orthorhombic MgTe2 (magnesium ditelluride) [Pnnm, no. 58]; HSE06 (remark: without LO-TO splitting); highest phonon wavenumber at q = 0 (without LO–TO splitting) 228 cm^-1